First-principles data

transition state for conversion of Rh(CH2CHCH2)3 and PH3 into Rh(CH2CHCH2)2(PH2) and CH3CHCH2 by homogeneous vapor-phase protonolysis, singlet path by ωB97X-D3(BJ) → distance between the Rh and C atoms of the bond being broken 2.29 Å, Rh-C Mayer bond order (breaking bond) 0.68, distance between the H and P atoms of the bond being broken 1.71 Å, H-P Mayer bond order (breaking bond) 0.48, Rh-P distance (forming bond) 2.27 Å, Mayer bond order of the incipient Rh···P bond 0.84